## cubic CdNi₂O₄ (Fd3̄m), treated as non-magnetic
PBE+U results
remark: doubtful: it includes the strain energy of another functional's geometry
energy relative to the ferromagnetic start: 926.7 meV per Ni atom

## Ni (Fm-3m), no spin
DFT (PBE) results
energy relative to the ferromagnetic start: 58.67 meV per Ni atom

## rhombohedral Ni₂H (R3̄m), treated as non-magnetic
DFT (LDA) results
energy relative to the ferromagnetic start: 0.48 meV per Ni atom

## wolframite nickel tungstate, ↑↓↑↓ spin stacking of (001) planes
PBE+U results
remark: doubtful: it includes the strain energy of another functional's geometry
energy relative to the ferromagnetic start: 6.37 meV per Ni atom

## orthorhombic SrNiO₂ (Cmcm), treated as non-magnetic
DFT (PBE) results
energy relative to the ferromagnetic start: 22.39 meV per Ni atom

## tetragonal NiAu (P4/mmm), ↑↓↑↓ spin stacking of (001) planes
DFT (PBE) results
energy relative to the ferromagnetic start: 0.52 meV per Ni atom

## monoclinic Ni₂AuAg (C2/m), treated as non-magnetic
r²SCAN+rVV10 results
remark: doubtful: it includes the strain energy of another functional's geometry
energy relative to the ferromagnetic start: 48.12 meV per Ni atom

## PdNiAg2 (Pmmm), spins alternating (010) planes
DFT (PBEsol) results
remark: doubtful: it includes the strain energy of another functional's geometry
energy relative to the ferromagnetic start: 3.92 meV per Ni atom

## monoclinic PtPdNi₂ (Cm), treated as non-magnetic
LAK results
remark: doubtful: it includes the strain energy of another functional's geometry
energy relative to the ferromagnetic start: 304.2 meV per Ni atom